- Ba$_2$SeTe (#59), S-for-Se substitution, 1-in-8 replacement: r²SCAN energy of substitution 0.0 eV
- TiSn$_2$PtSe$_8$ (#156): r²SCAN+rVV10 a-axis length 3.736 Å, unit-cell parameter c 23.96 Å
- LiH$_2$N (#15), isolated sheet, thickness of 2 layers: rVV10 electron effective mass 0.58 m0
- B$_2$AsP (#115): r²SCANh calculated band gap 1.8 eV
- ErPtSb (F-43m), (110) surface, 4.6 Å film: r²SCAN surface energy γ 1.2 J/m²
- LiCoSO$_4$F (#2), neutral vacant F site, simulation box of 32 atoms: EV93 total spin moment per cell 11 μ_B, highest spin magnetic moment among all atomic sites 2.631 μ_B
- NaMn$_3$O$_6$ (#12), (100) slab, film 9.4 angstroms in thickness: SCAN+rVV10 (remark: doubtful: it includes the strain energy of another functional's geometry) surface energy γ 1.3 J/m²
- K4PtP2 (R-3m), Sr substituting for K (6-fold site), 1 in 16: r²SCAN (remark: doubtful: a missing or small moment may come from starting with too little spin, or none) DOS within ~0.4 eV of E$_F$ 0.639 states/eV per atom
- InVO$_4$ (#63): r²SCAN formation energy -2.3 eV/atom
- Ni$_2$Al$_5$, thin film exposing the (001) face, ~10 Å thick, outermost Al replaced by Ga: LDA work function φ 4.5 eV
- Al$_4$Hf$_2$ZrC$_6$ (#166): SG4 DOS within ~0.4 eV of E$_F$ 0.136 states/eV per atom
- In$_2$GaSb$_3$ (#44): GGA-PBEsol isotropic shear modulus μ (Hill approximation) 23.19 GPa, Young's modulus (Voigt–Reuss–Hill average) 59.43 GPa, Poisson's ratio (Voigt–Reuss–Hill average) 0.281, H$_V$ (empirical estimate) 3.501 GPa, longitudinal acoustic velocity (polycrystalline average) 3.672 km s⁻¹, aggregate shear-wave velocity V$_S$ 2.025 km s⁻¹
- CuAl4 (I4/mmm), Ga substituting for Al (next to 12 Al), 1 in 20: GGA-PBEsol DOS within ~0.4 eV of E$_F$ 0.318 states/eV per atom
- WMoS$_3$Se (#26): rVV10 formation energy -0.8 eV/atom
- V$_6$WMo (#38), neutral H interstitial defect, simulation box of 32 atoms: r²SCAN DOS within ~0.4 eV of E$_F$ 1.154 states/eV per atom
- Ru$_2$NiCu$_5$ (#156), (11$\bar{2}$0) slab, film 3.9 angstroms in thickness: GGA-PBEsol mean nearest-neighbor separation 2.394 Å, z$_{max}$ − z$_{min}$ of the slab's atomic positions 2.415 Å, closest atom–atom distance 2.255 Å